| Crystal | Case | Theory | Remark | Highest occupied level relative to that of the polar Pca2_1 film, aligned at the anions [eV] | Conduction band edge relative to that of the polar Pca21 film, with levels aligned at the anions [eV] |
|---|---|---|---|---|---|
| monoclinic (P21/c) Hf0.5Zr0.5O2 with Ca on 6.25% of the cation sites and compensating vacancies on 3.12% of the O sites | clamped to the polar phase's (001) plane at +2% biaxial strain, in its own lowest orientation, one quasi-random Hf15Zr15Ca2O62 cell | HSE06 on r²SCAN+rVV10 geometries | not checked against measurements | 0.05 | 0.33 |
| P21/c monoclinic phase of HfO2 with La dopants at 6.25% of cation sites and charge-neutralizing O vacancies at 1.56% of sites | epitaxially strained to the (001) plane of the polar phase at +1% biaxial strain, in its own lowest-energy orientation, single Hf30La2O63 SQS | HSE06 on r²SCAN+rVV10 geometries | not checked against measurements | -0.02 | 0.13 |
| P42/nmc tetragonal ZrO2 containing 12.5% titanium on the metal sites | epitaxially strained to the (111) plane of the polar phase at -2% biaxial strain, in its own lowest-energy orientation, single Zr28Ti4O64 SQS | HSE06 on r²SCAN+rVV10 geometries | not checked against measurements; the tetragonal cell is distorted, and is tetragonal only on average | -0.14 | -0.03 |